Calculated properties

Calculations on Co₃FeGe (space group Cmcm, no. 63) with HSE06 yield a calculated bandgap of 0.00 eV. With rVV10, we obtain for Ti4MoWSe2Te10 (space group Cm) a calculated bandgap of 0.00 eV. With HSE06, we obtain for ZnCdHgSe₃ (space group Imm2, no. 44) a calculated bandgap of 1.09 eV. With GGA-PBEsol, we obtain for Pd₃IrZr₂Si₄ (space group P4̄m2, no. 115) a calculated bandgap of 0.00 eV. With r²SCAN, we obtain for SnHgSTe (space group P4/mmm, no. 123) (in the PbSnSTe lattice) a calculated bandgap of 0.00 eV. With revPBE0, we obtain for Cd₆Cs₃Rb₃AsP₅ (space group P31m, no. 157) a calculated bandgap of 1.54 eV. Calculations on Mg₃Cd₂S₃Se₂ (space group Imm2, no. 44) (+0.8% equibiaxial strain in (010)) with HSE06 yield a calculated bandgap of 2.84 eV. Calculations on Sn₄GeSi₇ (space group P3m1, no. 156) with HSE06 (remark: doubtful: so small a gap may close between the k-points) yield a calculated bandgap of 0.02 eV. Calculations on gold monosulfide (space group C2/m, no. 12) with r²SCAN+D3(BJ) yield a calculated bandgap of 0.58 eV. With HSE06, we obtain for NbMoCo (space group Cm) a calculated bandgap of 0.00 eV. With r²SCAN, we obtain for MnCuBaTe₃ (space group P2₁/m, no. 11) a calculated bandgap of 0.00 eV. With LDA, we obtain for Nb3Cr5C4 (space group P4mm) (no spin) a calculated bandgap of 0.00 eV. Calculations on niobium pentafluoride (space group P4/n, no. 85) (under an applied pressure of 4.5 GPa) with rev-vdW-DF2 yield a calculated bandgap of 4.75 eV. With HSE06, we obtain for CuAgRhY₃Mg₃ (space group P6̄, no. 174) a calculated bandgap of 0.00 eV. Calculations on cesium hexafluorobromate (space group R3̄m, no. 166) (ε_[0001] = +1.5%, uniaxial) with DD-PBE0 yield a calculated bandgap of 7.71 eV. With LDA (VWN), we obtain for Al₅CuRu₄ (space group P4/mmm, no. 123) (ε_[100] = +3%, uniaxial) a calculated bandgap of 0.00 eV. Calculations on CuZn₃Ir₄V₄ (space group I4mm, no. 107) with LDA yield a calculated bandgap of 0.00 eV. With LDA (VWN), we obtain for Hf3ZrN4 (space group Pm-3m) a calculated bandgap of 0.00 eV. Calculations on Zn₂Cd₃MgSe₆ (space group Cm, no. 8) (-0.5% equibiaxial strain in (001)) with sX-LDA yield a calculated bandgap of 1.70 eV. Calculations on ScSiNO₂ (space group Imma, no. 74) (in the LuSiNO₂ lattice) with HSE06 yield a calculated bandgap of 2.73 eV. With r²SCAN, we obtain for Cr13CoIr2 (space group P4/mmm) (on the lattice of Fe13CoIr2) (remark: doubtful) a calculated bandgap of 0.00 eV. Calculations on MnRb₂CsO₄ (space group I4̄2m, no. 121) (under an applied pressure of 1 GPa) with HSE06 yield a calculated bandgap of 3.78 eV. Calculations on Ta₄Sb₂AsP (space group P3̄m1, no. 164) with OFR2 yield a calculated bandgap of 0.00 eV. Calculations on CrNiCo4Al2 (space group R-3m) with HSE12 yield a calculated bandgap of 0.00 eV.